Calculated properties

With BEEF-vdW, we obtain for the V_Ga (q = 0) defect (next to 3 P and 1 S) in In₂Ga₃P₃S₃ (Pm) (33-atom supercell) (remark: doubtful) a calculated maximum bandgap in the neighbourhood of the Fermi energy of 0.655 eV.
With HSE06 hybrid DFT, we obtain for a neutral Ru vacancy in V3Ru (Fm-3m) (32-atom cell) a density of states within about 0.4 eV of the Fermi energy of 0.694 states/eV per atom.
With r2SCAN meta-GGA, we obtain for In₅Ga₃N₈ (Pm) a lattice constant a of 5.928 Å, a lattice parameter b of 3.395 Å and a cell length c of 11.06 Å.
Calculations on the ZrTaC₂(010) surface (Pmmn) (thickness t = 4.6 Å) with optB88-vdW yield a work function φ of 3.18 eV.
Calculations on the BiAsS₃(010) surface (Pnma) (thickness t = 5.7 Å) with HSE06 hybrid DFT yield an ionization energy of 6.04 eV.
Calculations on the Se_O defect in rutile SnO₂ (P4₂/mnm) (dopant: Se, 3.12%) with HSE06 hybrid DFT yield a calculated maximum bandgap in the neighbourhood of the Fermi energy of 1.747 eV and a calculated gap between the highest occupied and lowest unoccupied levels of 1.747 eV. As measured, undoped SnO2 (P42/mnm) has a band gap of 3.6 eV (bulk).
With r2SCAN meta-GGA, we obtain for Ti₆CoNi₂Pd₃ (Cmmm) an incompressibility of 171 GPa.
With PBEsol+DMFT, we obtain for the C_N defect (site 2 of 2) in TaCrN (P31m) (1 of 9 replaced) a largest long-lived d-shell local moment in the paramagnetic state of 0.496 Bohr magnetons and a largest instantaneous d-shell magnetic moment of 2.077 Bohr magnetons.
With HSE06 hybrid DFT, we obtain for the YZnRhGe₂(100) surface (I4̄m2) (thickness t = 4.0 Å) a density of states within about 0.2 eV of the Fermi energy of 0.313 states/eV per atom.
With HSE06 hybrid DFT, we obtain for NaCu₂N (P4/mmm) a calculated energy gap of 0.30 eV.
With DFT-LDA, we obtain for the RuAl₂(010) surface (Fddd) (thickness t = 6.0 Å) a work function φ of 4.92 eV.
With r2SCAN+rVV10, we obtain for a nanosheet of CrSeBr (Pmmn) (2-layer slab) an electron affinity of 5.70 eV.
Calculations on the (110) surface of HfTiCu (P4/nmm) (6.5 Å film) with DFT (PBEsol) yield a work function φ of 4.02 eV.
Calculations on a neutral Mg vacancy in Mg6GaO8 (Fm-3m) (30-atom cell) with r2SCAN meta-GGA yield an avg. 1NN radial relaxation around the defect (+ outward, − inward) of 0.103 Å and a displacement d_max of the most displaced host atom of 0.121 Å.
Calculations on In3GaPSb3 (Cm) with r2SCAN meta-GGA yield an E_f of -0.25 eV atom⁻¹.
With vdW-DF3-opt1, we obtain for the (110) surface of LiTlSe2 (I-42d) (4.2 Å film) an electron affinity of 4.50 eV.